Calculated properties

formula  symmetry  functional  lowest zone-center optical phonon frequency (negative if imaginary) [cm^-1]
cubic SbSnV6  Pm-3  HISS  102.5
rhombohedral CsRhSe2  R-3m  DFT (PBEsol)  62.32
tetragonal CdF4Sr  I41/a  SevenNet-l3i5 (machine-learned potential)  50.54
monoclinic Co2N3Ta  C2/m  SevenNet-0 (machine-learned potential)  -134.5
tetragonal Al2LaPd2  P4/nmm  DFT (PBEsol)  56.62
orthorhombic Hf3In3Zr2  Immm  DFT (PBEsol)  78.34
trigonal Fe7Pd2  P-3m1  EAM (force field)  96.32
Pb3Si  Pmma  MACE-MPA-0 (machine-learned potential)  13.26
orthorhombic GaO4Ta  Cmmm  PET-OMat-S (machine-learned potential)  76.45
monoclinic Ba2Se6SrW  C2/m  PET-MAD-S 1.6 (machine-learned potential)  -49.84
monoclinic CoIr7Pd4  C2  MACE-MPA-0 (machine-learned potential)  90.16
trigonal AlGaInSb3  P3m1  DFT (PBEsol)  33.29